Computed values

compound & system & method & ρ [g/cm^3] & mean nearest-neighbour (NN) spacing [Å] & smallest first-neighbour distance of germanium [Å] & longest Ge bond length in the first coordination shell [Å] & strain along the (001) plane normal [%] \\
\hline
FeSi-type RuGe & (001) in-plane biaxial strain of -3% & PBEsol & 10.47 & 2.421 & 2.421 & 3.045 & 4.000 \\